DFT results

crystal & system & theory & remark & result \\
\hline
the gas-phase dissociation AlH2(PH3) → AlH2 + PH3 & - & r2SCAN-D4//ωB97X-D3(BJ) & not checked against measurements & BDE at 0 K 0.70 eV \\
Cu2/Rh(111) & best structure from the search, no reaction with the substrate & r2SCAN+rVV10 & this method missed its lab check; the slab's magnetism may be an artefact & energy per atom to break the cluster up completely into isolated adatoms on the surface 0.14 eV; energy required to detach a single atom from the cluster onto the bare surface as an isolated adatom 0.27 eV; energy per metal atom referenced to the bulk phase of the metal 0.55 eV; per-atom atomization energy of the supported cluster, to free atoms and the bare surface 3.58 eV \\
amorphous InGaZnO$_{4}$ & Zn atom (bonded to 4 O; 2.36 Å from the defect) at interstitial H (charge -1; as a hydroxyl; nearest metals Zn at 2.4 Å, Zn at 2.4 Å, Zn at 2.4 Å, Zn at 2.9 Å and Zn at 3.0 Å) & LAK on r2SCAN geometries & such values missed their lab check; a learned potential made the glass; metals trap two of the electrons, and in HSE06 such forms are almost never as stable as charge +1; includes a lasting rearrangement of the glass; the sign means little, as η is near 1 & C_Q (e²qQ/h) of ⁶⁷Zn -20.2 MHz \\
gaseous SOI2⁻ & doublet, anion of: diiodooxosulfur & ωB97X-D3(BJ) & - & harm. freq. (mode 1/6, ascending) 75 1/cm; harm. freq. (mode 2/6, ascending) 79 1/cm; harm. freq. (mode 3/6, ascending) 120 1/cm; harm. freq. (mode 4/6, ascending) 131 1/cm; harm. freq. (mode 5/6, ascending) 318 1/cm; harm. freq. (mode 6/6, ascending) 1195 1/cm \\
gaseous MoCl4(NHMe) & name: tetrachloro(methylamido)molybdenum & ωB97M-V//ωB97X-D3(BJ) & not checked against measurements & adiabatic electron affinity (AEA) 3.86 eV \\
reaction Mo(CH2CHCH2)Cp(CO)2* + O* → Mo(CH2CHCH2)Cp(CO)* + CO2* on Mo(321) & - & r2SCAN+rVV10//rev-vdW-DF2 & the same calculation in rev-vdW-DF2 missed its lab check; the barrier may be far too high, as the path may not begin at the reactant's lowest pose; only an estimate, as no saddle converged & E$_{a}$ relative to separately adsorbed reactants 3.92 eV \\
isolated neutral Pd–Ir atom pair & lowest state found, E(AB) − E(A) − E(B) & scalar-relativistic PBE0 & not checked against measurements & interaction potential at an internuclear distance of 0.9 Å 418.0 eV; interaction potential at an internuclear distance of 1 Å 252.7 eV \\
amorphous Ga$_{2}$O$_{3}$ & Ga atom (bonded to 5 O; to 6 O without the defect; 2.29 Å from the defect) at an O vacancy (charge 0; the missing O was bonded to 4 Ga; nearest metals Ga at 1.5 Å, Ga at 1.8 Å, Ga at 2.3 Å, Ga at 2.3 Å and Ga at 3.4 Å) & HSE06 on r2SCAN geometries & such values missed their lab check; a learned potential made the glass & ⁷¹Ga quadrupole coupling C_Q (eQV_zz/h) -16.8 MHz \\